Calculated properties

Calculations on an O atom (bonded to 1 In, 1 Ga and 1 Zn; to 3 In and 1 Zn without the defect; 3.37 Å from the defect) at interstitial H (charge -1; as a hydroxyl; nearest metals Zn at 2.3 Å, In at 2.6 Å, In at 2.7 Å, In at 2.8 Å and Ga at 2.9 Å) in low-density amorphous InGaZnO4 (4.75 g/cm³) with HSE06 on r²SCAN geometries (remark: such values missed their lab check; a learned potential made the glass; metals trap two of the electrons, and in HSE06 such forms are almost never as stable as charge +1; includes a lasting rearrangement of the glass) yield a C_Q (e²qQ/h) of ¹⁷O of -5.36 MHz.